We ran LAK on r2SCAN geometries on a Zn atom (bonded to 4 O; 3.84 Å from the defect) at an O vacancy holding one H (charge -1; as H on metal; the missing O was bonded to 1 Ga and 3 Zn; nearest metals Zn at 1.8 Å, Zn at 1.9 Å, Zn at 1.9 Å, Ga at 2.3 Å and Zn at 3.2 Å) in amorphous GaZnO_x (Ga/Zn = 1/2) (remark: such values missed their lab check; a learned potential made the glass; metals trap two of the electrons, and in HSE06 such forms are almost never as stable as charge +1) and found that its ⁶⁷Zn quadrupolar coupling constant C_Q is -16.6 MHz.